Simulation summary

Li2MgPb3 [P4/mmm, #123]
functional: GGA-PBEsol
crystallographic density Dx: 7.95 g/cm^3
electronic DOS g(EF): 0.34 per eV per atom

tetragonal BiOI [P4/nmm]
functional: DD-RSH-CAM with spin-orbit coupling
theoretical DD-RSH-CAM minimum direct gap minus fundamental gap: 0.08 eV

As2Ga2MgS2Se2 [P-3m1, #164]
functional: optB86b-vdW
ΔEf: -0.69 eV/atom

Lu3B2N3 [Cmmm]
functional: r2SCAN, from the optical spectrum
free-carrier plasma energy: 3.64 eV

Mg(ClO2)2 [P21/c]
functional: r2SCAN+rVV10
magnetization M: 0.00 μ_B/atom

Zn(NH3)CN2 [Pna21]
functional: r2SCAN+rVV10
theoretical bandgap energy: 3.32 eV

Cu2GeTe3 [Imm2, #44]
functional: r2SCAN+rVV10
magnetization M: 0.00 μ_B/atom

cation-ordered rock salt Li3NbO4
functional: r²SCAN
crystallographic density Dx: 3.99 g/cm^3
cohesive energy Ec: 5.44 eV/atom

alpha-P4Ru [P2_1/c, #14]
functional: PET-OMAD, Reuss's bound at 300 K (on a structure that the potential relaxed and DFT didn't)
MLIP-predicted bulk modulus (Reuss average) at room temperature: 145 GPa

Bi2GeO5 [Cmc2_1, #36]
functional: G0W0 with spin-orbit coupling
theoretical bandgap energy: 3.89 eV
measured: Bi2GeO5 (orthorhombic, Cmc21): optical gap 3.35 eV (powder, nanostructure, from absorption edge near 370 nm, nanosheet microflowers, UV-vis diffuse reflectance)

Na2MgNiAs2 [P4/nmm]
functional: r²SCAN
mean atomic volume: 20.3 A^3/atom

C2OTi3 [P6_3/mmc, #194]
functional: linear response in PBEsol
electron-phonon mass enhancement parameter λ: 0.27